{"formula": "amorphous SiO2 with 4.1 OH per nm²", "case": "reaction O-H* + Ru(dmbd)(CO)3 → O-Ru(CO)3(dmbd·H)* (Ru(dmbd)(CO)3 = tricarbonyl(2,3-dimethylbutadiene)ruthenium) at a full inhibitor layer of bis(dimethylamino)dimethylsilane (bound by SiMe2(NMe2)2 + H* → SiC4H12N* + C2H7N; 2.1 per nm²), less one molecule per cell,, 1.45 nm² cell, gas at 10 Pa", "xc": "transition-state theory on rev-vdW-DF2//r2SCAN+rVV10", "remark": "not checked against measurements; one patch of a glass that a learned potential made; the reference layer relaxed to a lower form; the slab has a lower form; with estimated vibrations", "log10 of the surface reaction rate constant relative to the adsorbed state, k in s⁻¹, T = 250 °C": -10.0}